DFT results

When Hf$_{Al}$-La$_{Al}$ in α-Al$_2$O$_3$ (charge +2, spin 1/2, about C1 symmetry, nucleus: La with 11 O at 2.13 to 3.06 Å, part of the defect, 4.13 Å from the atom with the most spin) is calculated with HSE06, the net spin on the atom (in its Voronoi cell) is 0.030 electrons, the net s spin on the atom (in its PAW sphere) is 0.003 electrons, the net p spin on the atom (in its PAW sphere) is 0.019 electrons, the net d spin on the atom (in its PAW sphere) is 0.009 electrons and the net f spin on the atom (in its PAW sphere) is 0.002 electrons.